Calculated properties

Compound & Space group & Functional & Bulk modulus B [GPa] \\
\hline
Ba$_2$Bi intermetallic & I4/mmm, No. 139 & r²SCAN+rVV10 & 25 \\
indium zirconium selenide (InZr$_4$Se$_8$) & R-3m, No. 166 & r²SCAN+rVV10 & 23 \\
barium gold tin sulfide (BaAu$_2$SnS$_4$) & C222$_1$, No. 20 & r²SCAN+rVV10 & 38 \\
lanthanum aluminum telluride (La$_3$AlTe$_6$) & Cmc2$_1$, No. 36 & r2SCAN meta-GGA & 38 \\
CuHgTeI & Pna2$_1$, No. 33 & r2SCAN meta-GGA & 27 \\
Ni$_4$(PO$_4$)$_3$ & P2$_1$/c, No. 14 & r²SCAN+U & 91 \\
perovskite DyVO$_3$ & - & r²SCAN+U & 202 \\
Ho2Co15Ni2 & R-3m & r2SCAN meta-GGA & 161 \\